DFT results

According to r2SCAN, interstitial O at the C core of the Frank partial of vacancy type in SiC in P6$_{3}$mc (4H polytype, Burgers vector 1/4[0001], line along ⟨11-20⟩, fault plane (0001), lowest core structure found, one defect per 12.3 Å of line) has a shortest interatomic distance to O at the core in charge state +1 of 1.61 Å, a Loewdin partial charge of the oxygen atom at the dislocation core, for overall defect charge +1 of -0.79 e, a Hirshfeld-projected atomic moment of oxygen at the dislocation core for defect charge +1 of 0.01 μB, a distance of the lowest-energy site from the dislocation core centre, charge state +1 of 2.2 Å and a Voronoi excess volume, before segregation, of its most favourable core site at charge +1 of 3.4 %.